r2SCAN+rVV10//rev-vdW-DF2 run on surface reaction CH3OH(ads) → CH2OH(ads) + H(ads) on Ru(0001) precovered with 1.9 ethylcyclopentadienyl groups per nm², cell cross-section 1.59 nm^2 (remark: not checked against measurements) finished: reaction energy at infinite separation of the adsorbed species = -0.49 eV
r2SCAN+rVV10 run on bare Mo(110) slab, reaction MoO2Cl2 → MoO2Cl* + Cl* at a full inhibitor layer of 3-hexyne (bound by hexyne → C6H9* + ½ H2; 3.3 per nm²), less one molecule per cell,, simulation cell cross-section 1.54 nm² (remark: not checked against measurements; other bonds change too) finished: reaction energy to the adsorbed products, relative to the separated reactants = -4.83 eV
r2SCAN+rVV10//rev-vdW-DF2 run on Br atom transfer from adsorbed SiBrI3 to the Si-terminated C54-TiSi2(111) surface, leaving SiI3* (remark: not checked against measurements) finished: reaction energy at infinite separation of the adsorbed species = -1.05 eV
HSE06-D3(BJ)//r2SCAN+rVV10 with a ωB97M-V cluster correction run on otherwise H-covered Si(001)-2×1, calculated in a cell of four dimers, reaction Cl* + H* → HCl(g) (recombinative desorption) at the two atoms of one dimer (Si-Cl and Si-H), periodic surface cell, 1.18 nm² (remark: not checked against measurements) finished: net reaction energy to the desorbed, separated products = 3.12 eV
rev-vdW-DF2 run on elementary step Al(N(CH3)2)I* → N(CH3)2* + AlI* on Al3Ti(110) (Al termination) (remark: this method puts whole depositions too far uphill) finished: reaction energy at infinite separation of the adsorbed species = 0.47 eV
r2SCAN+rVV10//rev-vdW-DF2 run on dissociation of adsorbed SiH3OC(CH3)(CHC(CH3)(O)) into adsorbed acetylacetonate (acac) and adsorbed SiH3 on the Co/Si-terminated (110) surface of CoSi2, acac: acetylacetonate (remark: not checked against measurements; a lower, chelated state may have been missed) finished: reaction energy at infinite separation of the adsorbed species = -1.04 eV
RPBE//rev-vdW-DF2 run on the reaction COH* → OH* + C* on Rh(211) (remark: not checked against measurements) finished: reaction energy at infinite separation of the adsorbed species = -0.36 eV
r2SCAN+rVV10//rev-vdW-DF2 run on Si3H8* + F* → SiH3SiH2SiH2* + HF* on Si-terminated TaSi2(10-12) (remark: not checked against measurements) finished: reaction energy at infinite separation of the adsorbed species = 0.33 eV
optB88-vdW//r2SCAN+rVV10 run on a-SiO2 with a surface OH coverage of 4.1 per nm², reaction Ru(PhEt)(Et-chd) → Ru(PhEt)* + Et-chd (Ru(PhEt)(Et-chd) = (1-ethyl-1,4-cyclohexadiene)(ethylbenzene)ruthenium) at a full inhibitor layer of acetic acid (bound by AcOH + OH* → C2H3O2* + H2O; 3.4 per nm²), simulation cell cross-section 1.45 nm² (remark: not checked against measurements; one patch of a glass that a learned potential made; the slab has a lower form) finished: ΔE, separated reactants → separated products = 1.97 eV
r2SCAN+rVV10 run on unpassivated a-HfO2 slab without adsorbates, reaction MoO2Cl2 → MoO2Cl* + Cl*, simulation cell cross-section 1.19 nm² (remark: not checked against measurements; one patch of a glass that a learned potential made; the path is probably at a poor site) finished: reaction energy to the adsorbed products, relative to the separated reactants = -2.87 eV
rev-vdW-DF2 run on reaction HF* → F* + H* on Mo/Si-terminated tetragonal MoSi2(110) (remark: not checked against measurements) finished: reaction energy at infinite separation of the adsorbed species = -0.93 eV
rev-vdW-DF2 run on elementary step Mo(NH3)Br* → Mo(NH2)Br* + H* on β-Mo2N(001) (Mo/N termination) (remark: this method puts whole depositions too far uphill; the program warned about an electronic state) finished: reaction energy at infinite separation of the adsorbed species = -0.97 eV
r2SCAN+rVV10//rev-vdW-DF2 run on the reaction CHOH* → CH* + OH* on Ni/Si-terminated NiSi(010) (axes b < a < c) (remark: not checked against measurements) finished: reaction energy at infinite separation of the adsorbed species = -1.51 eV
rev-vdW-DF2 run on SiN(CH3)2* → N(CH3)2* + Si* on the (110) face of Mo5Si3 terminated by Si (remark: not checked against measurements) finished: reaction energy at infinite separation of the adsorbed species = 0.06 eV
rev-vdW-DF2 run on dissociation of adsorbed SiH2 to adsorbed SiH and H on Sc/Si-terminated ScSi(010) (unit cell with c < a < b) (remark: not checked against measurements; the program warned about an electronic state) finished: reaction energy at infinite separation of the adsorbed species = -0.46 eV
HSE06-D3(BJ)//r2SCAN+rVV10 run on a-Al2O3 with a surface OH coverage of 7.2 per nm², reaction O-H* + BCl3 → O-BCl2* + HCl, simulation cell cross-section 1.11 nm² (remark: not checked against measurements; one patch of a glass that a learned potential made; the slab has a lower form) finished: net reaction energy with reactants and products at infinite separation and the surface annealed = -1.28 eV